amorphous InGaZnO4 of low density (4.75 g/cm³), Ga atom (neighbours O at 1.79, 1.88 and 1.99 Å; H at 1.56 Å; nearest metal Ga at 3.02 Å; 1.56 Å from the defect) at interstitial H (charge -1; as H on metal; nearest metals Ga at 1.6 Å, Ga at 3.3 Å, Zn at 3.5 Å, Zn at 3.5 Å and Ga at 3.6 Å) by r2SCAN ΔSCF (remark: not checked against measurements; a learned potential made the glass; usually not the lowest form at this charge; includes a lasting rearrangement of the glass; without the cell's charged background, about 0.2 eV higher per unit of positive charge) → Ga 2p BE shift vs. mean Ga BE of the defect-free film -0.73 eV
amorphous In-Ga-Zn oxide (In:Ga:Zn = 1:4:1), Ga atom (neighbours O at 1.85, 1.85, 1.89 and 1.89 Å; nearest metal Ga at 2.98 Å; 2.15 Å from the defect) at an O vacancy (charge +2; the missing O was bonded to 1 In and 2 Ga; nearest metals Ga at 1.7 Å, Ga at 2.1 Å, In at 2.8 Å, Zn at 3.0 Å and Ga at 3.4 Å) by r2SCAN ΔSCF (remark: not checked against measurements; a learned potential made the glass; without the cell's charged background, about 0.2 eV higher per unit of positive charge) → Ga 2p BE shift vs. mean Ga BE of the defect-free film 0.69 eV
a-In–Ga–Zn–O with cation ratio In:Ga:Zn = 1:1:4, Ga atom (neighbours O at 1.83, 1.86, 1.87 and 1.90 Å; nearest metal In at 3.08 Å; 2.41 Å from the defect) at interstitial H (charge +1; as a hydroxyl; nearest metals Ga at 2.4 Å, Zn at 2.6 Å, In at 2.6 Å, Ga at 3.1 Å and Ga at 3.5 Å) by r2SCAN ΔSCF (remark: not checked against measurements; a learned potential made the glass; without the cell's charged background, about 0.2 eV higher per unit of positive charge) → Ga 2p BE shift vs. mean Ga BE of the defect-free film 0.59 eV
a-In–Ga–Zn–O with cation ratio In:Ga:Zn = 1:3:6, Ga atom (with a share of the trapped electrons; neighbours O at 1.82, 1.90 and 1.92 Å; nearest metal Ga at 2.36 Å; 2.64 Å from the defect) at an O vacancy (charge 0; the missing O was bonded to 1 Ga and 3 Zn; nearest metals Zn at 2.1 Å, Zn at 2.1 Å, Zn at 2.5 Å, Ga at 2.6 Å and Ga at 3.1 Å) by HSE06 ΔSCF on r2SCAN geometries (remark: not checked against measurements; a learned potential made the glass) → Ga 2p BE shift vs. mean Ga BE of the defect-free film -0.51 eV
a-In–Ga–Zn–O with cation ratio In:Ga:Zn = 1:1:2, Ga atom (with a share of the trapped electrons; neighbours O at 1.89, 1.92 and 1.93 Å; nearest metal Ga at 2.47 Å; 1.39 Å from the defect) at an O vacancy (charge 0; the missing O was bonded to 2 Ga and 1 Zn; nearest metals Ga at 1.4 Å, Ga at 1.4 Å, Zn at 2.1 Å, In at 3.1 Å and Zn at 3.2 Å) by LAK ΔSCF on r2SCAN geometries (remark: not checked against measurements; a learned potential made the glass) → Ga 2p BE shift vs. mean Ga BE of the defect-free film 0.11 eV
pseudomorphic Al0.25Ga0.75As layer on a GaAs(001) substrate, mean line of the regular Ga atoms inside the Al0.25Ga0.75As in a stack by HSE06 ΔSCF (remark: one small model of the interface; the alloy is an ordered stand-in; includes this model's interface dipole) → Ga 2p binding energy shift relative to the average inside the GaAs layer 0.04 eV
pseudomorphic Al0.25Ga0.75N layer on a GaN(0001) substrate, Ga atom (bonded to 1 H at 1.83 Å and 4 N at 1.99 to 2.04 Å; bonded to the added H; 6.1 Å into the Al0.25Ga0.75N from the interface at the N face (000-1) of GaN) at interstitial H (charge -1; 5.4 Å into the Al0.25Ga0.75N from the interface at the N face (000-1) of GaN) in a stack by r2SCAN ΔSCF on HSE06 geometries (remark: atoms' shifts narrowly missed their lab check; one small model of the interface; the alloy is an ordered stand-in; includes this model's interface dipole) → shift in the gallium 2p core-electron binding energy from its mean inside the pristine GaN -0.62 eV
a-In–Ga–Zn–O with cation ratio In:Ga:Zn = 1:3:2, Ga atom (neighbours O at 1.83, 1.84 and 1.84 Å; H at 1.57 Å; nearest metal Ga at 3.07 Å; 1.57 Å from the defect) at an O vacancy holding two H (charge +2; as one H on metal and a hydroxyl; the missing O was bonded to 2 Ga and 1 Zn; nearest metals Ga at 1.7 Å, Zn at 1.9 Å, Ga at 2.5 Å, Ga at 3.1 Å and In at 3.5 Å) by HSE06 ΔSCF on r2SCAN geometries (remark: not checked against measurements; a learned potential made the glass; without the cell's charged background, about 0.2 eV higher per unit of positive charge) → Ga 2p BE shift vs. mean Ga BE of the defect-free film -0.21 eV
amorphous Ga-Zn-O with Ga:Zn = 5:1, metal atom (of those within 4 Å) whose 1s level changes most at an O vacancy (charge +2) by r2SCAN ΔSCF (remark: not checked against measurements; a learned potential made the glass; without the cell's charged background, about 0.2 eV higher per unit of positive charge; some sites include a lasting rearrangement of the glass) → Ga 2p core-level shift (CLS) averaged over 7 Ga sites and referenced to the mean Ga binding energy in the defect-free film 0.64 eV, lowest Ga 2p binding energy shift among 7 Ga sites with respect to the Ga average in the defect-free film -0.20 eV, Ga 2p core-level binding energy shift relative to the Ga average in the defect-free film (maximum over 7 sites where the atom is Ga) 1.16 eV
amorphous In-Ga-Zn oxide (In:Ga:Zn = 10:1:1), Ga atom (with a share of the trapped electrons; neighbours O at 1.84, 1.85 and 1.94 Å; nearest metal In at 2.81 Å; 2.66 Å from the defect) at interstitial H (charge -1; as a hydroxyl; nearest metals In at 2.6 Å, Ga at 2.7 Å, In at 2.7 Å, In at 2.7 Å and In at 2.8 Å) by LAK ΔSCF on r2SCAN geometries (remark: not checked against measurements; a learned potential made the glass; it may ionize in a larger cell; metals trap two of the electrons, and in HSE06 such forms are almost never as stable as charge +1; without the cell's charged background, about 0.2 eV higher per unit of positive charge) → Ga 2p BE shift vs. mean Ga BE of the defect-free film -0.73 eV
a-In–Ga–Zn–O with cation ratio In:Ga:Zn = 2:1:1, nearest metal to an H on metal at interstitial H (charge -1) by HSE06 ΔSCF on r2SCAN geometries (remark: not checked against measurements; a learned potential made the glass; without the cell's charged background, about 0.2 eV higher per unit of positive charge; some sites include a lasting rearrangement of the glass; most sites probably have a lower form) → Ga 2p core-level shift (CLS) averaged over 7 Ga sites and referenced to the mean Ga binding energy in the defect-free film -0.04 eV, lowest Ga 2p binding energy shift among 7 Ga sites with respect to the Ga average in the defect-free film -0.35 eV, Ga 2p core-level binding energy shift relative to the Ga average in the defect-free film (maximum over 7 sites where the atom is Ga) 0.26 eV, ΔEB(Ga 2p) averaged over the 3 sites with a first coordination shell of 3 O and 1 H, measured from the mean Ga value in the film without defects -0.07 eV, ΔEB(Ga 2p) averaged over the 4 sites with a first coordination shell of 4 O and 1 H, measured from the mean Ga value in the film without defects -0.03 eV, In 3d core-level shift (CLS) averaged over 10 In sites and referenced to the mean In binding energy in the defect-free film -0.20 eV
a-In–Ga–Zn–O with cation ratio In:Ga:Zn = 4:1:1, Ga atom (neighbours O at 1.87, 1.92, 1.93, 1.93 and 2.00 Å; nearest metal In at 2.96 Å), defect-free, quenched sample 3 by LAK ΔSCF on r2SCAN geometries (remark: not checked against measurements; a learned potential made the glass) → Ga 2p BE shift vs. mean Ga BE of the defect-free film -0.09 eV
a-In–Ga–Zn–O with cation ratio In:Ga:Zn = 3:1:1, Ga atom (neighbours O at 1.84, 1.88 and 1.89 Å; H at 1.59 Å; nearest metal Ga at 2.88 Å; 1.59 Å from the defect) at an O vacancy holding one H (charge -1; as H on metal; the missing O was bonded to 2 In and 1 Ga; nearest metals Ga at 1.9 Å, In at 2.2 Å, In at 2.5 Å, In at 3.5 Å and In at 3.7 Å) by HSE06 ΔSCF on r2SCAN geometries (remark: not checked against measurements; a learned potential made the glass; it may ionize in a larger cell; metals trap two of the electrons, and in HSE06 such forms are almost never as stable as charge +1; without the cell's charged background, about 0.2 eV higher per unit of positive charge) → Ga 2p BE shift vs. mean Ga BE of the defect-free film 0.08 eV
zinc-blende gallium monoarsenide [F-43m], Si_As-O_As pair, charge 0, atom: Ga with 1 Si at 2.34 Å and 2 As at 2.41 to 2.42 Å, 2.3 Å from the defect by HSE06 ΔSCF on r2SCAN geometries (remark: such values missed their lab check, which had only other elements; one k-point can split like atoms by about 0.3 eV) → Ga 2p core-level binding energy shift from the defect-free crystal 0.18 eV
a-In–Ga–Zn–O with cation ratio In:Ga:Zn = 1:2:1, Ga atom (neighbours O at 1.80, 1.85, 1.85 and 1.93 Å; nearest metal In at 2.92 Å; 2.48 Å from the defect) at an O vacancy (charge +2; the missing O was bonded to 1 In and 2 Ga; nearest metals Ga at 2.1 Å, In at 2.4 Å, Ga at 2.5 Å, Ga at 3.2 Å and Ga at 3.4 Å) by r2SCAN ΔSCF (remark: not checked against measurements; a learned potential made the glass; without the cell's charged background, about 0.2 eV higher per unit of positive charge) → Ga 2p BE shift vs. mean Ga BE of the defect-free film 0.47 eV
beta-Ga2O3 [C2/m], P on Ga's site, charge +2, on the Ga site with 4 O at 1.84 to 1.87 Å, atom: Ga with 6 O at 1.90 to 2.42 Å, 3.6 Å from the defect by HSE06 ΔSCF on r2SCAN geometries (remark: such values missed their lab check, which had only other elements) → Ga 2p core-level shift relative to the same site in the perfect crystal 0.79 eV, Ga 2p core-level shift with respect to the site-averaged pristine bulk value 0.75 eV
amorphous Ga-Zn oxide (Ga:Zn = 2:1), Ga atom (neighbours O at 1.85, 1.93, 2.02 and 2.03 Å; H at 1.61 Å; nearest metal Ga at 2.72 Å; 1.61 Å from the defect) at an O vacancy holding one H (charge +1; as H on metal; the missing O was bonded to 3 Ga; nearest metals Ga at 1.9 Å, Ga at 2.4 Å, Ga at 2.6 Å, Ga at 3.0 Å and Zn at 3.3 Å) by HSE06 ΔSCF on r2SCAN geometries (remark: not checked against measurements; a learned potential made the glass; includes a lasting rearrangement of the glass; without the cell's charged background, about 0.2 eV higher per unit of positive charge) → Ga 2p BE shift vs. mean Ga BE of the defect-free film -1.06 eV
amorphous Ga-Zn-O with Ga:Zn = 1:2, Ga atom (with a share of the trapped electrons; neighbours O at 1.81, 1.93 and 1.93 Å; nearest metal Ga at 2.52 Å; 1.5 Å from the defect) at an O vacancy (charge 0; the missing O was bonded to 2 Ga and 1 Zn; nearest metals Ga at 1.5 Å, Ga at 1.6 Å, Zn at 2.0 Å, Zn at 2.7 Å and Zn at 3.6 Å) by LAK ΔSCF on r2SCAN geometries (remark: not checked against measurements; a learned potential made the glass) → Ga 2p BE shift vs. mean Ga BE of the defect-free film -0.12 eV
amorphous In-Ga-O with In:Ga = 3:1, Ga atom (neighbours O at 1.82, 1.87, 2.06 and 2.34 Å; H at 1.55 Å; nearest metal Ga at 2.87 Å; 1.55 Å from the defect) at an O vacancy holding two H (charge 0; as two H on metals; the missing O was bonded to 1 In and 2 Ga; nearest metals Ga at 1.9 Å, Ga at 2.0 Å, In at 2.3 Å, In at 3.2 Å and Ga at 3.2 Å) by HSE06 ΔSCF on r2SCAN geometries (remark: not checked against measurements; a learned potential made the glass) → Ga 2p BE shift vs. mean Ga BE of the defect-free film -0.02 eV
SiO2 on polar Al0.25Ga0.75N surfaces, Ga atom (bonded to 4 N at 1.95 to 1.96 Å; 5.8 Å into the Al0.25Ga0.75N from the interface at the metal face (0001) of Al0.25Ga0.75N) in a stack by HSE06 ΔSCF (remark: atoms' shifts narrowly missed their lab check; one small model of the interface) → Ga 2p binding energy shift relative to the average inside the Al0.25Ga0.75N layer 0.00 eV
amorphous In-Ga-Zn oxide (In:Ga:Zn = 2:3:1), Ga atom (with a share of the trapped electrons; neighbours O at 1.83, 1.88 and 1.94 Å; nearest metal Ga at 2.48 Å; 1.69 Å from the defect) at an O vacancy (charge 0; the missing O was bonded to 1 In and 2 Ga; nearest metals Ga at 1.4 Å, Ga at 1.7 Å, In at 2.3 Å, Ga at 3.5 Å and Zn at 3.6 Å) by LAK ΔSCF on r2SCAN geometries (remark: not checked against measurements; a learned potential made the glass) → Ga 2p BE shift vs. mean Ga BE of the defect-free film -0.36 eV
Al2SiO5 layer on the (0001) surface of GaN, Ga atom (bonded to 1 H at 1.53 Å and 3 N at 1.95 to 1.98 Å; 0.9 Å into the GaN from the interface at the Ga face (0001) of GaN) in a stack by HSE06 ΔSCF (remark: atoms' shifts narrowly missed their lab check; one small model of the interface) → Ga 2p binding energy shift relative to the average inside the GaN layer -0.23 eV
Si3N4 layer on the (1-100) surface of GaN, Ga atom (bonded to 1 H at 1.59 Å and 3 N at 1.94 to 1.95 Å; 0.9 Å into the GaN from the interface) in a stack by HSE06 ΔSCF (remark: atoms' shifts narrowly missed their lab check; one small model of the interface) → Ga 2p binding energy shift relative to the average inside the GaN layer 0.10 eV
amorphous In-Ga-O with In:Ga = 2:1, Ga atom (neighbours O at 1.77, 1.83, 1.87 and 1.91 Å; nearest metal In at 2.65 Å; 2.71 Å from the defect) at an O vacancy (charge +2; the missing O was bonded to 2 In and 2 Ga; nearest metals Ga at 2.2 Å, In at 2.6 Å, In at 2.7 Å, Ga at 2.7 Å and Ga at 3.4 Å) by r2SCAN ΔSCF (remark: not checked against measurements; a learned potential made the glass; without the cell's charged background, about 0.2 eV higher per unit of positive charge) → Ga 2p BE shift vs. mean Ga BE of the defect-free film 0.28 eV